DFT results

aluminum trichloride (#63); DFT (r2SCAN); formation energy -1.62 eV per atom; vs experimental value: AlCl3 (C2/m): formation enthalpy = -166.2 kcal/mol, or -1.802 eV/atom (298 K)
TaAuBe (Cmcm, no. 63); DFT (r2SCAN); volume 14.1 Å³ per atom
Hf$_{2}$Ag (I4/mmm, no. 139); DFT (r2SCAN); volume 20.4 Å³ per atom
Pb$_{2}$ZnO$_{2}$Cl$_{2}$ (C2/m, no. 12); r²SCAN+rVV10; bulk modulus 44 GPa
Sr$_{12}$Al$_{14}$O$_{33}$ (I-4, no. 82), Mg in an interstitial position (Mg$_{i}$); r²SCAN, against HSE06's band edges; defect's donor level, below the conduction-band bottom 0.43 eV; defect's deepest level, from the nearer band edge 1.21 eV
AgCuCdSnSe4 (I-4); HSE06+D3; calculated band gap 0.78 eV
AlTaO$_{3}$ (C2/m, no. 12); hybrid DFT (HSE06); calculated band gap 0.95 eV
Ca$_{3}$Cd$_{3}$Ga$_{8}$ (Immm, no. 71); DFT (r2SCAN); density 5.85 g/cm³; energy above competing phases 8 meV/atom; cohesive energy 2.70 eV/atom; states at Fermi level 0.24 per eV per atom
Y$_{3}$Fe$_{2}$Ru$_{4}$ (P-1, no. 2); DFT (r2SCAN); largest atomic moment 2.92 μB; magnetisation 0.45 T; size of the spin polarisation at Fermi level 15 %; lead of parallel spins over the best other order 14 meV per magnetic atom
LiSnTe$_{2}$ (C2/c, no. 15), (2 4 -1) surface; r²SCAN+rVV10; surface energy 0.37 J/m²
Ca$_{3}$Ni$_{2}$In$_{3}$ (C2/m, no. 12), (1 0 0) surface, treated as non-magnetic; DFT (r2SCAN); surface energy 0.64 J/m²
Na2Mn2S3 (C2/c); r²SCAN+rVV10; volume 20.7 Å³ per atom